Crystal & Symmetry & Case & Functional & Remark & Result & lab value \\
\hline
orthorhombic ordered Ba0.5Ca0.5TiO3 & Amm2 & - & DFT (r2SCAN) & - & calculated minimum vertical band gap 2.796 eV & - \\
hexagonal WSi2 & P6422 & - & DFT (PBE) & - & modulus of rigidity (Hill average) 147.7 GPa; E_VRH 362.2 GPa; second-order elastic constant C11 423.1 GPa; second-order elastic constant C12 78.69 GPa; second-order elastic constant C13 142.6 GPa; second-order elastic constant C33 412.1 GPa & WSi2 (I4/mmm): shear modulus 204 GPa, Young's modulus 467.9 GPa \\
monoclinic ordered TiSnS2.5Se1.5 & Pm & uniaxial [100] strain of -2.4%, laterally clamped & DFT (LDA) & - & density of electronic states g(E) within roughly 0.4 eV on either side of the Fermi level 0.294 states/eV per atom & - \\
monoclinic ordered AlSe0.625S0.375 & Pm & - & PBE+D3(BJ) & - & reciprocal of the direction-averaged inverse hole effective mass 0.487 mₑ & - \\
orthorhombic Ag2CuSn & Pmn2_1 & - & DFT (PBEsol) & - & formation energy 0.00 eV atom⁻¹ & - \\
rhombohedral Mo4RuCo & R-3m & 6 GPa & PET-OMat-S (machine-learned potential) & - & volume per atom 16.0 Å^3/atom & - \\
EuNb2O6 & P4/mmm & - & SevenNet-0 (machine-learned potential) & without LO-TO splitting & highest phonon wavenumber at q = 0 (without LO–TO splitting) 723 1/cm & - \\
GaAlN2 & Cm & -2% biaxial strain in the (010) plane & HSE06@PBE & - & calculated band gap 4.20 eV & - \\